With r2SCAN+D4, we obtain for the (11-1) surface of CdI (P21/m) a surface energy per unit area of 0.17 J/m².
With VASP (PBE), we obtain for Pb solute in Ag under −1.5 GPa at T = 320 °C (remark: positive pressure is hydrostatic tension) an impurity–vacancy exchange barrier of 0.308 eV, an effective attempt frequency of 1.41 THz, an activation energy Q for solute diffusion of 1.33 eV and a common logarithm of the diffusion constant of the solute in cm²/sec of -13.34.
Calculations on L12-structured Al₃Sc with the Sc-richness parameter set to 0.8 with PBE surface energies in the Wulff construction yield a percentage of {100} facets of 41.8 % and a contribution of the dominant facets to the total surface area of 53.0 %.
With DFT-r2SCAN, we obtain for the (0001) surface of YHf2W3Re3 (P-3m1) (another cut) a surface energy per unit area of 2.41 J/m².
With RPBE, we obtain for the (111) surface plane of B₆Ni₂₃ (Fm3̄m, #225) an E_ads(C) from RPBE of 1.25 eV, an E_ads(O) from RPBE of 0.11 eV and a RPBE adsorption energy of C relative to that of O of 1.14 eV.
Calculations on triclinic BiO₄Ta with DFT-r2SCAN yield a formation energy from the elements of -2.42 eV/atom.
With DFT-r2SCAN, we obtain for the (110) surface plane of BiLaPd (P4/nmm, #129) a surface energy per unit area of 0.60 J/m².
Calculations on SmNi2Sb2 (P4/nmm) with DFT-r2SCAN yield a V/N of 19.5 Å3/atom.
With r2SCAN+rVV10, we obtain for BaSbS3 (P21/c) a mass density of 4.34 g cm⁻³ and a cohesive energy of 4.02 eV/atom.
With optB86b-vdW, we obtain for NbReSe4 (Pmn21) a mass density of 7.68 g cm⁻³, an energy above the lowest-energy combination of other phases of 63 meV/atom and a DOS at E_F of 0.28 per eV per atom.
Calculations on the Rh/1-layer ZnS/Ge(110) heterostructure with DFT-PBEsol yield a work of separation of 1.58 J/m².
Calculations on the (001) surface of YGeCl5 (P21/m) with r2SCAN+D4 yield a surface energy per unit area of 0.14 J/m².
With DFT-r2SCAN, we obtain for Th4Rh4PbSn (P4/m) a magnetic moment per atom of 0.00 μ_B/atom.
Calculations on BaIr (Pm3̄m, #221) with DFT-PBE yield a formation energy from the elements of 0.43 eV/atom.
With DD-RSH-CAM with spin-orbit coupling, we obtain for PbMgI4 (P2/m) a calculated band-gap energy of 3.30 eV.
With DFT-HSE06, we obtain for BaAu2I4 (I41/a) a calculated smallest valence-to-conduction band separation at the same k-point of 3.58 eV.
With our DFT code (PBEsol), we obtain for the Si(001) surface with an additional 1 B and 1 C (configuration 87561a) an energy change from the start of -1.61 eV.
Measurements on Na2MoO4 (Fd-3m) find an optical gap of 4.57 eV (absorption edge from [F(R)hv]^2 plot, UV-Vis diffuse reflectance). Calculations on Na2MoO4 (Cmcm) with DFT-r2SCAN yield a calculated band-gap energy of 4.81 eV.
With HSE06 (33% exact exchange in cubic BN) defect energies in mass action, we obtain for BAs (dopant: Be, doping density: 10^18.73/cm³, growth: 900 °C at anion share 0.5) a base-10 logarithm of the hole concentration per cm³ of 18.73, a log10 of the solubility limit in cm⁻³ of 19.02 and a chemical-potential supersaturation of -0.138 eV.
With DFT-r2SCAN, we obtain for Ba₂FeNbO₆ (Fm3̄m, #225) a largest atomic magnetic moment of 3.95 μ_B, a magnetization of 0.00 T and an energetic preference for ferromagnetism over the lowest-lying alternative ordering of -32 meV per magnetic atom.
With r2SCAN+rVV10, we obtain for K2Ag3Ca3Br11 (Cm) a formation energy from the elements of -1.64 eV/atom.
With RPBE, we obtain for Ru(0001)-supported Pt₃Au with an intermediate rhenium layer (strain +1.5%, temperature 120 °C) an E_exch with layer 2 (minimum) of 0.93 eV.
With DFT-r2SCAN, we obtain for the (112̄2) surface plane of AcCuSi (P6̄m2, #187) a surface energy per unit area of 1.08 J/m².
Calculations on In2TeO6 (P42/mnm) with DFT-HSE06 yield a calculated smallest valence-to-conduction band separation at the same k-point of 2.53 eV.
With VASP (RPBE), we obtain for Cu₃Pd/Pd(111) (ε = +0.8%, T = 90 °C) an E_exch with layer 2 (minimum) of -0.25 eV, an adsorption energy of CO of -1.39 eV, a metal–CO stretching frequency for on-top CO of 442 cm-1 and a stretching frequency ν(C–O) for top-site CO of 2052 cm-1.
With VASP (PBEsol with hybrid band edges), we obtain for BP (dopant: Be, doping density: 10^18.87/cm³, growth: 1100 °C at anion share 0.33) a base-10 logarithm of the hole concentration per cm³ of 18.60, an acceptor energy level of 0.0792 eV, a log₁₀(compensating charge density/cm⁻³) of 14.02 and a chemical-potential supersaturation of -0.128 eV.
Calculations on H₆KRbSi₂ (R3̄m, #166) with DFT-PBE yield a calculated smallest valence-to-conduction band separation at the same k-point of 2.85 eV.
With DFT-r2SCAN, we obtain for AlMoSi (P3₂12, #153) a magnetic moment per atom of 0.00 μ_B/atom.
Calculations on GaN: the GaN(10−10) surface with 1 B and 2 O added, and 1 N removed, structure 700cd1 with our DFT code (PBEsol) yield an energy change from the start of -0.20 eV.
With DFT-r2SCAN, we obtain for Al₆Ca (Cmmm, #65) a V/N of 19.6 Å3/atom.
With r2SCAN+rVV10, we obtain for BaPd₂Sb₂ (I4/mmm, #139) a formation energy from the elements of -0.86 eV/atom.
Calculations on the (0001) surface of Na2SnCl6 (P-31m) with r2SCAN+rVV10 yield an ionisation energy of 8.41 eV.